r2SCAN+rVV10 predicts that C₁₂H₁₂AgCuN₃O₇ (P1̄, no. 2) has a volume of 10.2 Å³ per atom.
HSE06 gives TlWH₂Cl₈ (P1̄, no. 2) a sizes of the largest moments within atomic spheres (W) of 0.59 μB.
HSE06 predicts that Er₃Au₃Sb₄ (I4̄3d, no. 220) (remark: 4f levels left out) has a calculated least direct gap of 1.16 eV, a calculated band gap with spin-orbit coupling of 0.86 eV and a calculated least direct gap with spin-orbit coupling of 1.03 eV.
r2SCAN+rVV10 gives RbK2Np3S8 (Cm) an energy above hull of 119 meV/atom, a cohesive energy of 4.62 eV/atom, a density of 4.28 g/cm³ and a formation energy with spin-orbit coupling of -1.622 eV/atom.